Simulation summary

Within hybrid DFT (HSE06), N-on-O substitution near the SiO<sub>2</sub>/polar Al<sub>0.25</sub>Ga<sub>0.75</sub>N interfaces (1.3 Å inside a-SiO<sub>2</sub>, from interface 1, the metal face (0001) of Al<sub>0.25</sub>Ga<sub>0.75</sub>N against SiO<sub>2</sub>, site with 1 Ga + 2 Si neighbours) (remark: one site in one model) is found to have a net spin moment of the cell at charge 0 of 1 μB, a N–Si bond length, the shortest bond of the N atom, in charge state 0 of 1.798 Å, an intrinsic atomic orbital charge, N atom, q = 0 of -0.69 e and a Hirshfeld spin population of the most spin-polarized atom, N, charge state 0 of 0.72 μB.